Simulation summary

compound, space group, system, method, workfunction [eV]
Na2Ba9Sn3O4, Cmmm, (100) surface, r²SCAN+rVV10, 2.57
rhombohedral Ga3 Li2 Ni2(0001) slab, #166, no spin, DFT (r2SCAN), 2.19
ScMo3N6, P6322, (11-22) surface, DFT (r2SCAN), 5.63
orthorhombic Ga2 Ge1 Pd4 Rh1(120) slab, #55, -, r²SCAN+rVV10, 4.68
YZrWOs3, P63mc, (10-10) surface, DFT (r2SCAN), 3.53
monoclinic C6 Ti5 V4(13-2) slab, #11, -, DFT (r2SCAN), 4.05
cubic Hf2 Re1 Rh1(110) slab, #225, -, DFT (r2SCAN), 4.40
orthorhombic Cu2 Rh1 Th2(101) slab, #63, -, DFT (PBEsol), 3.46
hexagonal Al3 La1 Ni2(11-21) slab, #191, no spin, DFT (r2SCAN), 3.69
orthorhombic La1 N1 Ru2 Sn1(110) slab, #63, -, DFT (r2SCAN), 2.74
orthorhombic Er2 Rh1 Si3(112) slab, #69, -, r²SCAN+rVV10, 3.99
cubic In2 Li1 Pd1(111) slab, #225, -, r²SCAN+rVV10, 3.57